First-principles data

Ti$_{3}$Co$_{2}$RuSi$_{3}$ in Amm2, #38 was studied in LDA (remark: doubtful: it includes the strain energy of another functional's geometry), where its mixing energy relative to TiCoSi and TiRuSi in the P$\bar{6}$2m structure equals 6.561 meV per atom. Sulfur-site arsenic (next to 2 Mo and 1 W) in WMo$_{3}$S$_{4}$Se$_{4}$ in Imm2, #44 (x_As = 25%) was studied in r2SCAN+rVV10, where its unit-cell parameter a equals 3.258 Å, its cell parameter along the b axis equals 25.56 Å, its unit cell dimension c equals 5.633 Å, its average of the 3 shortest interatomic distances from the doping site equals 2.546 Å and its change in average atomic volume equals 0.302 %. Within HSE06, As substituting for Sn (site 2 of 6) in Sn3GeSi2 in Cm (1 in 18) (remark: doubtful) is found to have an energy of substitution of 0.79 eV. Within HSEsol, NbNiTe$_{5}$ in Cmcm, #63 is found to have a calculated E$_{g}$ of 0.00 eV. Within SOGGA, a slab cut parallel to the (11$\bar{2}$0) plane of SrSn$_{2}$Ge$_{2}$ (about 10 Å thick, orientation given in the ordered crystal's axes, with indium in place of the outermost tin) is found to have a D(E) averaged from about 0.2 eV below to about 0.2 eV above E$_{F}$ of 0.400 states/eV per atom. Within HSE06, a PtNiO$_{2}$(11$\bar{2}$0) slab in R$\bar{3}$m, #166 (d$_{slab}$ = 7.1 Å) (remark: not the ground state) is found to have a magnetization M of 0.25 μB per atom. Bromine-site sulfur (site 1 of 2) in Sc$_{4}$BBr$_{3}$Cl$_{2}$ in P$\bar{1}$, #2 (1/9 substitution) was studied in LDA (remark: doubtful: it includes the strain energy of another functional's geometry), where its energy of substitution equals 0.12 eV. Within HSE06, a BaAs$_{3}$(010) slab in P2$_{1}$/c, #14 (d$_{slab}$ = 15.7 Å) is found to have a vacuum work function of 4.01 eV.